Calculated properties

| compound | symmetry | case | method | remark | computed band gap [eV] |
|---|---|---|---|---|---|
| orthorhombic As2 P1 Y3 | Immm | - | hybrid DFT (HSE06) | - | 0.0 |
| RbPt2Se2S | C2/m | - | hybrid DFT (HSE06) | - | 1.8 |
| Ta1 V5 W6 | - | thin (001)-oriented layer, about 13 Å thick ({110} on the underlying cubic axes) | hybrid DFT (HSE06) | - | 0.0 |
| rhombohedral Mo2 O3 | R-3c | - | SOGGA | - | 0.0 |
| NiAs-type ScTe(11-20) surface | P6_3/mmc | 10.1 Å film | hybrid DFT (HSE06) | - | 0.0 |
| monoclinic Se4 Sn1 Zr1 | C2/m | - | HSE06+D3(BJ) | - | 0.0 |
| tetragonal ordered In0.75Ga0.25N | I-42m | - | hybrid DFT (HSE06) | - | 0.9 |
| Zr6InBi | Pm-3 | - | DFT (r2SCAN) | - | 0.0 |
| triclinic H1 K1 Se3 | P-1 | - | hybrid DFT (HSE06) | - | 1.5 |
| ZrAgIn2 | P4/mmm | - | r2SCAN+rVV10 | - | 0.0 |
| tetragonal Mo4 Nb1 W5(1 1 0) surface | P4/mmm | 6.7 Å film | hybrid DFT (HSE06) | - | 0.0 |
| orthorhombic ordered Ca4Mg0.5Zn2.5 | Amm2 | - | GAM | - | 0.0 |
| orthorhombic ordered Ge0.75Si0.25(0 1 0) surface | Pmm2 | 6.5 Å film, hydrogen-capped | hybrid DFT (HSE06) | - | 1.5 |
| Ir1 Nb1 | - | thin (101)-oriented layer, about 9 Å thick, with V for the outermost Nb | HISS | - | 0.0 |
| Sr2CoWO6 | I4/m | (100) surface, 8.3 Å film | DFT (r2SCAN) | not the ground state; doubtful: the gap is so narrow that the bands may be crossed or inverted | 0.0 |
| orthorhombic Al1 Cu1 Ni1(0 0 1) surface | Cmcm | 5.7 Å film | HSE12s | - | 0.0 |
| tetragonal Au1 Pt4 | I4/m | - | DFT (r2SCAN) | - | 0.0 |
| tetragonal Cu4 Ge4 Ta5(1 0 1) surface | I4/m | 10.3 Å film | HSE12s | - | 0.0 |
| tetragonal Ag5 Sc4 Zr1(1 1 0) surface | P4/mmm | 7.1 Å film | DFT (r2SCAN) | - | 0.0 |
| monoclinic C3 N1 V2 Zr2 | C2/m | - | r2SCAN+SOC | - | 0.0 |
| tetragonal Mn1 Ni2(0 0 1) surface | I4_1/amd | 16.2 Å film | HSEsol | - | 0.0 |
| monoclinic Hg2 O1 Rb4(1 1 0) surface | C2/m | 4.1 Å film | HISS | - | 0.0 |
| monoclinic Mg2 O8 Si3(1 1 0) surface | C2/m | 4.7 Å film | hybrid DFT (HSE06) | - | 5.9 |
| orthorhombic Ag2 Ga1 Sn1 Sr1(0 1 0) surface | Imm2 | 4.5 Å film | hybrid DFT (HSE06) | - | 0.0 |
| tetragonal Ge1 Mg1 Pd4 Pt1 | P4/mmm | - | SCAN | - | 0.0 |
| BaCaLa | P4/nmm | (100) surface, 3.9 Å film | hybrid DFT (HSE06) | - | 0.0 |
| PdNi3B2 | Fmm2 | - | hybrid DFT (HSE06) | - | 0.0 |
| AuCu2Ag | P4/mmm | - | r2SCAN+SOC | - | 0.0 |
| cubic Al1 Ge1 Ni1(1 1 0) surface | F-43m | 5.9 Å film | hybrid DFT (HSE06) | - | 0.0 |
| Al4 Au1 Pd1 | - | thin (101)-oriented layer, about 14 Å thick ({111} on the underlying cubic axes), with Sn for the outermost Al | optPBE-vdW | - | 0.0 |
| monoclinic Ag2 Se3 Si1 | Cm | - | HSEsol | - | 0.5 |
| trigonal As1 K1 O6 Se1(11-20) surface | P312 | 9.7 Å film | HSE12s | - | 4.6 |